Computed values

When BaRe₂O₈ (barium perrhenate) (I4̄m2) is calculated with r2SCAN meta-GGA (remark: without LO-TO splitting), the highest zone-center phonon is 1026 cm-1.
We ran r2SCAN meta-GGA on KBaIrH₆ (F4̄3m) (remark: without LO-TO splitting) and found that its highest zone-center phonon is 2022 cm-1.